First-principles data

1. orthorhombic TaPt (Pmma), Zn_Pt, 1 out of 16: GGA-PBEsol density of states within about 0.4 eV of the Fermi energy 0.734 states/eV per atom
2. triclinic Ba₂Ru₇O₁₈ (P1̄), S_O (site 8 of 9), 1 out of 18: r2SCAN+D3(BJ)-ATM (remark: doubtful) density of states within about 0.4 eV of the Fermi energy 0.358 states/eV per atom, spin polarization around the Fermi energy -18.79 %, total magnetic moment per cell 2.311 μB, largest on-site spin moment 1.341 μB
3. orthorhombic ordered BaYSb₀.₇₅As₀.₂₅ (Amm2): GGA-PBEsol density of states within about 0.4 eV of the Fermi energy 1.137 states/eV per atom, energy relative to the composition-weighted average of BaYAs and BaYSb in their I4/mmm forms 8.266 meV atom⁻¹
4. rhombohedral ScBiRu₂O₆ (R3), neutral Oᵢ, 30-atom supercell: DFT-LDA (remark: doubtful: the average over energy may be far from the value at the Fermi level itself, and can even change the other way) density of states within about 0.4 eV of the Fermi energy 0.624 states/eV per atom